DFT results

r2SCAN on HSE06 geometries predicts that a Rh-on-Mg substitution in rock salt MgO (charge 0, spin 1/2, about D4h symmetry, nucleus: Mg with 6 O at 2.09 to 2.10 Å, 4.22 Å from the atom with the most spin, mean of 4 alike) (remark: the isotropic part lacks core polarization) has an isotropic part of the ²⁵Mg hyperfine tensor of -0.77 MHz and a ²⁵Mg axial hyperfine parameter b (A∥ = a + 2b) of -0.10 MHz.